Calculated properties

1. Pt₁₃Ag₁₃B in #146: r2SCAN net magnetization 0.00 μB per atom
2. LuZrBe₂Si₂ in #164: r2SCAN net magnetization 0.00 μB per atom
3. NaTi₁₇Ta₃C₁₄O₁₀ in #164: r2SCAN net magnetization 0.00 μB per atom
4. SrLaTaO₄F₂ in #2: r2SCAN net magnetization 0.00 μB per atom
5. Y₃TaN₄ in #12: r2SCAN net magnetization 0.00 μB per atom
6. Rb₄NaY₂TaO₈ in #64: r2SCAN+rVV10 net magnetization 0.00 μB per atom
7. ScTaN in #129: HSEsol net magnetization 0.00 μB per atom
8. Rb₄La₄Ta₇ReO₂₈ in #1: r2SCANh net magnetization 0.00 μB per atom
9. Ti2OsIr2Ge2 in R3m: r2SCAN net magnetization 0.00 μB per atom
10. K₈Na₃GaAl₄F₂₄ in #221: r2SCAN net magnetization 0.00 μB per atom
11. sodium bismuth sulfide in #141: r2SCAN net magnetization 0.00 μB per atom
12. Cs₃ReO₅ in #63: r2SCAN net magnetization 0.00 μB per atom